Calculated properties

harmonic transition-state theory on rev-vdW-DF2 gives the reaction Rh(acac)(CO)2* + O* → Rh(CH3C(O)CHC(CH2)O)(CO)2* + OH* on Rh(211) (acac: acetylacetonate) (remark: this method missed its lab check on barriers) a log10 of the forward rate coefficient in s⁻¹ per surface site at 200 °C, for unit coverages of the reactants of -0.7, a log10 of the forward rate coefficient in s⁻¹ per surface site at 300 °C, for unit coverages of the reactants of 1.5, a log10 of the forward rate coefficient in s⁻¹ per surface site at 400 °C, for unit coverages of the reactants of 3.1 and a lg(k_rev/s⁻¹) at 300 °C, site-normalised, unit coverages of -1.3. harmonic transition-state theory on optB88-vdW//rev-vdW-DF2 gives the splitting of an adsorbed NCCN molecule into 2 CN adspecies on Mo(110) (remark: the same calculation in rev-vdW-DF2 missed its lab check on barriers) a log₁₀ of the forward rate constant k_f (s⁻¹) at 200 °C of 9.3, a log₁₀ of the forward rate constant k_f (s⁻¹) at 300 °C of 10.0, a log₁₀ of the forward rate constant k_f (s⁻¹) at 400 °C of 10.5 and a lg(k_rev/s⁻¹) at 300 °C, site-normalised, unit coverages of 0.0. harmonic transition-state theory on optB88-vdW//rev-vdW-DF2 gives conversion of surface-bound cyclo[C(CHCH)CCCHCH] to cyclo[C(CHC)CCCHCH] by O adatoms, with OH* as co-product, on Ru(10-15) (remark: the same calculation in rev-vdW-DF2 missed its lab check on barriers) a log10 of the forward rate coefficient in s⁻¹ per surface site at 200 °C, for unit coverages of the reactants of -0.3, a log10 of the forward rate coefficient in s⁻¹ per surface site at 300 °C, for unit coverages of the reactants of 2.1, a log10 of the forward rate coefficient in s⁻¹ per surface site at 400 °C, for unit coverages of the reactants of 3.8 and a lg(k_rev/s⁻¹) at 300 °C, site-normalised, unit coverages of 2.8. harmonic transition-state theory on rev-vdW-DF2 gives the conversion of adsorbed CH3CH and adsorbed oxygen into adsorbed CH3C and adsorbed OH on Ir(211) (remark: this method missed its lab check on barriers) a log10 of the forward rate coefficient in s⁻¹ per surface site at 200 °C, for unit coverages of the reactants of -4.4, a log10 of the forward rate coefficient in s⁻¹ per surface site at 300 °C, for unit coverages of the reactants of -1.5, a log10 of the forward rate coefficient in s⁻¹ per surface site at 400 °C, for unit coverages of the reactants of 0.6 and a lg(k_rev/s⁻¹) at 300 °C, site-normalised, unit coverages of -3.7. harmonic transition-state theory on r2SCAN+rVV10//rev-vdW-DF2 predicts that the reaction Ti(N(CH3)2)2(NH2)(Cp)* → Ti(N(CH3)2)2Cp(NH)* + H* on N/Ti-terminated TiN(100) (remark: the same calculation in rev-vdW-DF2 missed its lab check on barriers) has a log₁₀ of the forward rate constant k_f (s⁻¹) at 200 °C of 1.9, a log₁₀ of the forward rate constant k_f (s⁻¹) at 300 °C of 3.8, a log₁₀ of the forward rate constant k_f (s⁻¹) at 400 °C of 5.2 and a lg(k_rev/s⁻¹) at 300 °C, site-normalised, unit coverages of 4.5. harmonic transition-state theory on optB88-vdW//rev-vdW-DF2 gives the surface reaction TiBr4(ads) + AlH3(ads) → AlH3Br(ads) + TiBr3(ads) on Al-terminated Al3Ti(110) (remark: the same calculation in rev-vdW-DF2 missed its lab check on barriers; the program warned about an electronic state) a log10 of the forward rate coefficient in s⁻¹ per surface site at 200 °C, for unit coverages of the reactants of 7.0, a log10 of the forward rate coefficient in s⁻¹ per surface site at 300 °C, for unit coverages of the reactants of 8.0, a log10 of the forward rate coefficient in s⁻¹ per surface site at 400 °C, for unit coverages of the reactants of 8.6 and a lg(k_rev/s⁻¹) at 300 °C, site-normalised, unit coverages of 8.4. harmonic transition-state theory on RPBE//rev-vdW-DF2 predicts that the reaction SiI* → I* + Si* on Si-terminated hexagonal MoSi2(10-11) (remark: the barrier may be too low, as DFT didn't follow the whole path) has a log₁₀ of the forward rate constant k_f (s⁻¹) at 200 °C of 7.5, a log₁₀ of the forward rate constant k_f (s⁻¹) at 300 °C of 8.4 and a log₁₀ of the forward rate constant k_f (s⁻¹) at 400 °C of 9.0. harmonic transition-state theory on r2SCAN+rVV10//rev-vdW-DF2 gives Si2H6(ad) + Br(ad) → SiH3SiH2(ad) + HBr(ad) on TiSi2(021) (C49 phase, Si termination, a < c < b) (remark: the same calculation in rev-vdW-DF2 missed its lab check on barriers; probably too high; only an estimate, as no saddle converged) a log10 of the forward rate coefficient in s⁻¹ per surface site at 200 °C, for unit coverages of the reactants of 6.8, a log10 of the forward rate coefficient in s⁻¹ per surface site at 300 °C, for unit coverages of the reactants of 7.8, a log10 of the forward rate coefficient in s⁻¹ per surface site at 400 °C, for unit coverages of the reactants of 8.5 and a lg(k_rev/s⁻¹) at 300 °C, site-normalised, unit coverages of 13.1. harmonic transition-state theory on RPBE//rev-vdW-DF2 predicts that the reaction Mo((CH3)3CNH)(NH2)* → Mo((CH3)3CNH)(NH)* + H* on Mo/N-terminated β-Mo2N(001) (remark: the program warned about an electronic state) has a log₁₀ of the forward rate constant k_f (s⁻¹) at 200 °C of 1.4, a log₁₀ of the forward rate constant k_f (s⁻¹) at 300 °C of 3.5 and a log₁₀ of the forward rate constant k_f (s⁻¹) at 400 °C of 5.0. harmonic transition-state theory on r2SCAN+rVV10//rev-vdW-DF2 gives the reaction Al(CH3CH(CH2)CH3)2(hfac)* → Al(CH3CH(CH2)CH3)(hfac)* + CH3CH(CH2)CH3* on Al-terminated θ-CuAl2(001) (hfac: hexafluoroacetylacetonate) (remark: the same calculation in rev-vdW-DF2 missed its lab check on barriers; further bonds break past the saddle) a log₁₀ of the forward rate constant k_f (s⁻¹) at 200 °C of 7.7, a log₁₀ of the forward rate constant k_f (s⁻¹) at 300 °C of 8.7, a log₁₀ of the forward rate constant k_f (s⁻¹) at 400 °C of 9.4, a lg(k_rev/s⁻¹) at 300 °C, site-normalised, unit coverages of 3.8 and a log10 γ at 300 °C, γ = reaction probability per gas-surface collision of 0.0. harmonic transition-state theory on r2SCAN+rVV10//rev-vdW-DF2 predicts that the reaction SiCl* + H* → HCl* + Si* on Ni/Si-terminated NiSi(111) (remark: the same calculation in rev-vdW-DF2 missed its lab check on barriers) has a log10 of the forward rate coefficient in s⁻¹ per surface site at 200 °C, for unit coverages of the reactants of -6.5, a log10 of the forward rate coefficient in s⁻¹ per surface site at 300 °C, for unit coverages of the reactants of -3.1, a log10 of the forward rate coefficient in s⁻¹ per surface site at 400 °C, for unit coverages of the reactants of -0.7 and a lg(k_rev/s⁻¹) at 300 °C, site-normalised, unit coverages of 10.7. harmonic transition-state theory on optB88-vdW//rev-vdW-DF2 gives scission of surface-bound Al(CH2CHCH2)Cl into surface-bound AlCl and CH2CHCH2 on the Al/Ir termination of IrAl(110) (remark: the same calculation in rev-vdW-DF2 missed its lab check on barriers) a log₁₀ of the forward rate constant k_f (s⁻¹) at 200 °C of 8.9, a log₁₀ of the forward rate constant k_f (s⁻¹) at 300 °C of 9.5, a log₁₀ of the forward rate constant k_f (s⁻¹) at 400 °C of 10.0 and a lg(k_rev/s⁻¹) at 300 °C, site-normalised, unit coverages of 6.1.